Calculated properties

Q: What does r2SCAN meta-GGA give for Mo$_3$LiRbO$_{10}$ (space group Pnma)?
A: The hole mass (along b) is 3.1 m_e, the hole mass (along a) is 11 m_e and the hole mass (along c) is 15 m_e.

Q: What does r²SCAN+rVV10 give for InHgTeI (space group P3m1)?
A: The hole mass (in the ab plane) is 1.8 m_e and the hole mass (along c) is 0.15 m_e.

Q: What does r2SCAN meta-GGA give for AgAsO$_3$ (space group C2/m)?
A: The hole mass (at 12° from [101]) is 0.50 m_e, the hole mass (along [10−1]) is 2.8 m_e and the hole mass (along b) is 15 m_e.

Q: What does r²SCAN+rVV10 give for Ga$_2$CaBr$_8$ (space group C2/m)?
A: The hole mass (along b) is 1.8 m_e, the hole mass (normal to the bc plane) is 8.1 m_e and the hole mass (along c) is 12 m_e.

Task: estimate the r2SCAN meta-GGA result for holmium pentaphosphide (HoP$_5$) (space group P2$_1$/m).
Answer: hole mass (at 12° from a) 0.54 m_e, hole mass (along b) 0.66 m_e and hole mass (at 12° from the normal to the ab plane) 1.5 m_e

Q: What does r2SCAN meta-GGA give for Rb2Tl3NpO6 (space group C2/m)?
A: The hole mass (along b) is 0.78 m_e, the hole mass (at 6° from the normal to the ab plane) is 1.4 m_e and the hole mass (at 6° from a) is 2.1 m_e.

Task: estimate the r²SCAN+rVV10 result for Cd$_4$MgSe$_5$ (space group I$\bar{4}$).
Answer: hole mass (in the ab plane) 0.87 m_e and hole mass (along c) 0.87 m_e

Q: What does r²SCAN+rVV10 give for CuKCs$_4$O$_2$S (space group P4/mmm)?
A: The hole mass (in the ab plane) is 1.8 m_e and the hole mass (along c) is 30 m_e.

Q: What does r²SCAN+rVV10 give for NbRb$_3$Te$_3$Se (space group R3m)?
A: The hole mass (in the ab plane) is 0.73 m_e and the hole mass (along c) is 2.2 m_e.

Task: estimate the r2SCAN meta-GGA result for SrMnOSe (space group P21/m).
Answer: hole mass (along b) 1.9 m_e, hole mass (along a) 3.5 m_e and hole mass (normal to the ab plane) 33 m_e

Task: estimate the r²SCAN+rVV10 result for C$_3$H$_{12}$N$_{12}$O$_3$ (space group P$\bar{1}$).
Answer: hole mass (at 24° from a) 10 m_e and hole mass (at 6° from [101]) 16 m_e

Task: estimate the r²SCAN+rVV10 result for TlAgBiCl6 (space group C2).
Answer: hole mass (at 6° from [101]) 1.1 m_e, hole mass (along b) 3.7 m_e and hole mass (at 2° from [10−1]) 5.6 m_e

Q: What does r2SCAN meta-GGA give for HfRbCs$_2$OF$_5$ (space group I4mm)?
A: The hole mass (in the ab plane) is 4.2 m_e and the hole mass (along c) is 50 m_e.

Q: What does r²SCAN+rVV10 give for BeRb$_2$Cs$_2$Sb$_2$ (space group R$\bar{3}$m)?
A: The hole mass (in the ab plane) is 2.1 m_e and the hole mass (along c) is 1.4 m_e.

Q: What does r²SCAN+U give for CaTi2O4-type magnesium chromite?
A: The hole mass (along a) is 2.5 m_e, the hole mass (along c) is 12 m_e and the hole mass (along b) is 39 m_e.

Q: What does r²SCAN+U give for RuCoLaSrO$_6$ (space group Pc)?
A: The hole mass (at 2° from a) is 3.4 m_e, the hole mass (along b) is 3.6 m_e and the hole mass (at 2° from the normal to the ab plane) is 43 m_e.